tetragonal Pb2Pt2SSe3 (space group P4mm); BEEF-vdW; lowest zone-centre optic mode frequency (negative when imaginary) 11.82 cm⁻¹
rhombohedral Li5HF4 (space group R-3m); DFT (r2SCAN); cell volume per atom 7.9 Å^3/atom
monoclinic Mo4Mn5CrFe2 (space group C2/m); DFT-PBEsol; cell volume per atom 12.0 Å^3/atom
rhombohedral RbPbCl3 (rubidium lead trichloride) (space group R-3c); DFT-PBEsol; reciprocal of the direction-averaged inverse hole effective mass 0.293 m₀
tetragonal La2Ru3CoZn4 (space group P-4m2); DFT (r2SCAN) (remark: doubtful); DOS spin polarization near E_F -26.05 %
Sr3NiN2O (space group P4/mmm), +1.5% biaxial strain in the (001) plane, other dimensions held; DFT (r2SCAN) (remark: doubtful); electron effective mass m* 3.00 m₀
Ba2UMnS6 (space group Fm-3m), +1.5% uniaxial strain along [110]; hybrid DFT (HSE06); magnetic moment per atom 0.50 μB per atom
Te2Se (space group R3m), +1.2% biaxial strain in the (0001) plane; HSE06+D3; calculated bandgap energy 0.66 eV
trigonal NbMo3Se2Te6 (space group P3m1); hybrid DFT (HSE06) (remark: doubtful: it includes the strain energy of another functional's geometry); formation energy from the elements -0.48 eV per atom
tetragonal Ga3BP4 (space group I-42m), I-42m order; DFT (r2SCAN); formation energy from the elements -0.40 eV per atom
orthorhombic TaCoIrAl5 (space group Pmm2); MACE-MPA-0 (machine-learned potential); cell volume per atom 14.3 Å^3/atom
trigonal Hf2SnSe3Te3 (space group P3m1); HSE12s; calculated bandgap energy 0.00 eV
hexagonal ScCo2C (space group P6222), +2.4% uniaxial strain along [1-100]; DFT (LDA); calculated bandgap energy 0.00 eV
trigonal VWIn (space group P3m1); DFT-PBEsol; formation energy from the elements 0.25 eV per atom
tetragonal LiSr2AuO4 (space group P4/mmm); DFT (r2SCAN); formation energy from the elements -2.12 eV per atom
rhombohedral TaNb2Co8Al (space group R3m); SCAN; magnetic moment per atom 0.82 μB per atom
orthorhombic Ga2AlPAs2 (space group Imm2), -1% biaxial strain in the (010) plane; DFT-PBEsol; lowest zone-centre optic mode frequency (negative when imaginary) 70.77 cm⁻¹
monoclinic Zn2Ge3 (space group C2/m); PET-OMat-S (machine-learned potential); bulk elastic modulus 61 GPa
trigonal Hf3SeTe5 (space group P3m1); mBEEF; electronic DOS in a window of about ±0.2 eV centered on the Fermi energy 0.218 states/eV per atom
monoclinic Ba2InGaO5 (space group Cm), +1% biaxial strain in the (001) plane, other dimensions held; DFT-PBEsol (remark: doubtful); reciprocal of the direction-averaged inverse hole effective mass 3.873 m₀
orthorhombic SrSn4Se4S (space group Immm); hybrid DFT (HSE06); calculated bandgap energy 0.42 eV
cubic Zr4Ag3Pd5Sn4 (space group P-43m); hybrid DFT (HSE06); calculated bandgap energy 0.00 eV
hexagonal Hf6CuTe2 (space group P-62m); DFT (r2SCAN); ρ 12.42 g/cm³; mean nearest-neighbour distance 2.801 Å; a-axis lattice constant 7.551 Å; unit-cell parameter c 3.762 Å; mean distance between the Hf site and its first-shell neighbors 3.107 Å
tetragonal MnRh2Al4 (space group P4/mmm); vdW-DF2; magnetic moment per atom 0.00 μB per atom
tetragonal Rh5Fe (space group P4/mmm); DFT-PBEsol (remark: not the ground state); ρ 12.02 g/cm³; mean nearest-neighbour distance 2.618 Å; a-axis lattice constant 2.665 Å; unit-cell parameter c 11.10 Å; ⟨d⟩ from the Fe site to its 12 NNs 2.602 Å
ScPb2TaO6 (space group P4/mmm); DFT (r2SCAN) (remark: doubtful); electron effective mass m* 0.47 m₀
Sr3Al2O6 (space group I4/mmm), +2.4% biaxial strain in the (100) plane; LAK; reciprocal of the direction-averaged inverse hole effective mass 1.129 m₀
trigonal Ni3Ag6Sn2Bi (space group P3m1); hybrid DFT (HSE06); cell volume per atom 17.5 Å^3/atom
cubic ZrFe2Sn (space group Fm-3m); DFT (r2SCAN) (remark: without LO-TO splitting); highest Γ-point phonon frequency 250 cm⁻¹
GeP2O6F2 (space group P-3), on the lattice of SnP2O6F2; DD-r2SCANH; calculated bandgap energy 9.64 eV
cinnabar cadmium telluride; hybrid DFT (HSE06) (remark: doubtful); calculated minimum vertical band gap 0.924 eV; median photon energy of the optical transitions 4.066 eV [experimental value: CdTe (zincblende, F-43m): band gap 1.43 eV (298 K)]
orthorhombic ZrV2S (space group Cmcm); BEEF-vdW; electronic DOS in a window of about ±0.2 eV centered on the Fermi energy 0.613 states/eV per atom